DFT results

At the r2SCAN+U level, VWO$_5$ [Pnma, #62] shows a largest atomic moment of 0.72 μB, a magnetisation of 0.00 T and a lead of parallel spins over the best other order of -2.1 meV per magnetic atom.

According to GW (G0W0@r2SCAN), CsScP$_2$Se$_6$ [P312, #149] (start: r²SCAN) has a calculated band gap of 3.76 eV.